Crystal	Symmetry	Method	Mean interband ε2 from 800 to 2500 nm
tetragonal Al2 Eu1 Ga2	I4/mmm	DFT-r2SCAN	32
hexagonal C1 Mg1 Nb2	P63/mmc	DFT-r2SCAN	41
TiCoPdZn	P4mm	DFT-r2SCAN	22
monoclinic Ag2 Si4 Y3	C2/m	DFT-r2SCAN	27
PdCu2Al4	I4/mmm	DFT-r2SCAN	18
tetragonal As1 Cu1 Si1 Zr1	P4/nmm	DFT-r2SCAN	25
orthorhombic Al2 Au1 Sc1	Cmcm	DFT-r2SCAN	27
tetragonal Ag9 Al2 Zn1	P4/mmm	DFT-r2SCAN	22
rhombohedral N1 Sn1 Ti2	R3m	DFT-r2SCAN	35
tetragonal B2 Ru5 W1 Zr2	P4/mbm	DFT-r2SCAN	15
rhombohedral In1 Rh1 Ru2 Sc4	R-3m	DFT-r2SCAN	44
tetragonal Pd1 Si3 Y1	I4mm	DFT-r2SCAN	33